DD-PBE0 + transition-state theory with r2SCAN prefactors gives hydrogen–vacancy complex (one H in V_O) in low-density amorphous InGaZnO4 with ρ = 5.53 g/cm³ (average over sites) (remark: a learned potential made the glass; not checked against measurements) a log10 rate constant (s⁻¹) at 100 °C for transfer of H from metal to oxygen forming OH, lowest-barrier path, charge state +1 of -1.8, a log10 rate constant (s⁻¹) at 250 °C for transfer of H from metal to oxygen forming OH, lowest-barrier path, charge state +1 of 2.5 and a log10 rate constant (s⁻¹) at 400 °C for transfer of H from metal to oxygen forming OH, lowest-barrier path, charge state +1 of 4.9.